Computed values

We ran r2SCAN on Mg₆HgPb₂ in P6̄2m, #189 and found that its volume per atom is 23.3 Å^3/atom.
When MoCr₂Ge in Ama2, #40 is calculated with r2SCAN, the volume per atom is 13.6 Å^3/atom.
When C₁₂H₁₀CoN₂O₆ in C2/c, #15 is calculated with r2SCAN+rVV10, the volume per atom is 8.9 Å^3/atom.
When BaPt₄Sn₁₂ in Im3̄, #204 is calculated with r2SCAN, the volume per atom is 25.3 Å^3/atom.